Computed values

We ran PBEsol on Rh4Zr4SbAs3 (space group P-43m) and found that its harmonic mean of the directional hole effective masses is 0.384 mₑ, its G_VRH is 64.90 GPa, its VRH Young's modulus is 171.5 GPa, its highest Γ-point phonon frequency of the simulation cell is 247.5 1/cm, its mixing enthalpy with respect to F-43m ZrRhSb and F-43m ZrRhAs is 16.96 meV/atom and its νH is 0.321. We ran HSE06 on ordered MgS0.6Te0.4 (space group Immm) and found that its harmonic mean of the directional hole effective masses is 0.372 mₑ. We ran r2SCAN on PbY2Te4 (space group C2/m) and found that its harmonic mean of the directional hole effective masses is 0.516 mₑ. When MgMn2O8 (space group P-3m1) is calculated with mTASK (remark: doubtful), the harmonic mean of the directional hole effective masses is 2.810 mₑ. When SnBaO2 (space group Pmmn) is calculated with PBEsol, the harmonic mean of the directional hole effective masses is 1.627 mₑ and the highest Γ-point phonon frequency of the simulation cell is 644.2 1/cm. When Ag2LiPSe4 (space group I-42m) is calculated with PBEsol (remark: doubtful: two programs disagree under PBEsol), the harmonic mean of the directional hole effective masses is 0.939 mₑ. We ran r2SCAN on Ba2AlSiP (space group P21/m) and found that its harmonic mean of the directional hole effective masses is 0.306 mₑ. We ran PBEsol on Mg5Se4Te (space group I-4m2) and found that its harmonic mean of the directional hole effective masses is 0.705 mₑ, its G_VRH is 14.06 GPa, its VRH Young's modulus is 38.24 GPa, its second-order elastic constant C11 is 69.70 GPa and its second-order elastic constant C12 is 27.52 GPa. We ran r2SCAN on GaAgMg2S4 (space group I-42m) and found that its harmonic mean of the directional hole effective masses is 2.006 mₑ. We ran HSE06 on Be2CdSe2S (space group Cc) and found that its harmonic mean of the directional hole effective masses is 0.467 mₑ and its mixing enthalpy with respect to Cc CdBe2S3 and Cc CdBe2Se3 is 7.024 meV/atom. We ran rev-vdW-DF2 on ZrSe2Cl2 (space group C2/m) (remark: doubtful) and found that its harmonic mean of the directional hole effective masses is 0.974 mₑ. We ran LAK on TlBa2PCl2 (space group P-6m2) and found that its harmonic mean of the directional hole effective masses is 3.882 mₑ. We ran r2SCAN+rVV10 on Bi2Sb4S4Te5 (space group Cm) (remark: doubtful: the gap is so narrow that the bands may be inverted) and found that its harmonic mean of the directional hole effective masses is 0.159 mₑ. When Ba2SiSeS4 (space group Cm) is calculated with MVS, the harmonic mean of the directional hole effective masses is 0.906 mₑ. When RbNbI5Cl (space group P1) is calculated with PBEsol (remark: doubtful), the harmonic mean of the directional hole effective masses is 0.612 mₑ. We ran r2SCAN+rVV10 on La2SeF2Cl2 (space group R-3m) and found that its harmonic mean of the directional hole effective masses is 0.971 mₑ. We ran PBEsol on Mn2SeSO8 (space group Amm2) and found that its harmonic mean of the directional hole effective masses is 1.146 mₑ, its maximum atom-resolved spin moment is 4.035 μB and its mixing enthalpy with respect to Cmcm MnSO4 and Cmcm MnSeO4 is 5.752 meV/atom. We ran HSE06 on RbCl2F (space group P4/mmm) and found that its harmonic mean of the directional hole effective masses is 2.593 mₑ. When Cd2Mg2RbKCs2Sb4 (space group Fmm2) is calculated with LDA (remark: doubtful: the gap is so narrow that the bands may be inverted), the harmonic mean of the directional hole effective masses is 0.342 mₑ. We ran PBEsol+D3(BJ) on Se3S5 (space group P1) (remark: doubtful) and found that its harmonic mean of the directional hole effective masses is 0.286 mₑ. We ran vdW-DF-cx on an isolated sheet of RhInBr6 (space group C2) (1-layer slab) and found that its harmonic mean of the directional hole effective masses is 4.956 mₑ. We ran BEEF-vdW on Al2GeTe (space group I-42d) and found that its harmonic mean of the directional hole effective masses is 0.197 mₑ, its G_VRH is 28.75 GPa, its VRH Young's modulus is 71.92 GPa, its second-order elastic constant C11 is 73.90 GPa, its second-order elastic constant C12 is 34.58 GPa and its second-order elastic constant C13 is 34.59 GPa. We ran PBEsol on ordered BeSe0.5Te0.5 (space group I-42d) and found that its harmonic mean of the directional hole effective masses is 0.392 mₑ and its median of the energy distribution of optical transitions is 5.592 eV. We ran HISS on FeSrO6I (space group P312) (remark: not the ground state; doubtful) and found that its harmonic mean of the directional hole effective masses is 4.388 mₑ. We ran r2SCAN on AlGa3InP3As2 (space group C222) and found that its harmonic mean of the directional hole effective masses is 0.207 mₑ and its mixing enthalpy with respect to I-4m2 In4AlP3As2 and I-4m2 Ga4AlP3As2 is 11.52 meV/atom. When Bi2Sb4Se3Te6 (space group Cm) is calculated with r2SCAN+D3(BJ), the harmonic mean of the directional hole effective masses is 0.127 mₑ. We ran LDA on Ga2In2S3Se (space group Cm) and found that its harmonic mean of the directional hole effective masses is 0.245 mₑ. Experiment gives Li3PS4 (amorphous) a Young's modulus of 23 GPa (75Li2S-25P2S5 glass, approximate, ultrasonic velocities). When Li3PS4 (space group I-42m) is calculated with PBEsol, the harmonic mean of the directional hole effective masses is 1.296 mₑ, the G_VRH is 12.53 GPa, the VRH Young's modulus is 33.57 GPa, the second-order elastic constant C11 is 50.72 GPa, the second-order elastic constant C12 is 25.04 GPa and the second-order elastic constant C13 is 30.88 GPa. When IrKS2 (space group P-3m1) is calculated with PBEsol, the harmonic mean of the directional hole effective masses is 0.905 mₑ, the G_VRH is 41.55 GPa, the VRH Young's modulus is 105.8 GPa, the second-order elastic constant C11 is 165.6 GPa and the second-order elastic constant C12 is 58.87 GPa. When BiPbSbO6 (space group P312) is calculated with r2SCAN, the harmonic mean of the directional hole effective masses is 0.678 mₑ, the G_VRH is 41.02 GPa, the VRH Young's modulus is 107.8 GPa, the mixing enthalpy with respect to P-31m PbSb2O6 and P-31m PbBi2O6 is 6.134 meV/atom, the νH is 0.314 and the polycrystalline P-wave velocity is 4.467 km s⁻¹. When Li2TlI2Cl (space group I-42m) is calculated with r2SCAN (remark: doubtful), the harmonic mean of the directional hole effective masses is 1.379 mₑ. We ran rev-vdW-DF2 on an isolated sheet of ordered PtS1.5Se0.5 (space group C2/m) (2 ML) and found that its harmonic mean of the directional hole effective masses is 0.835 mₑ.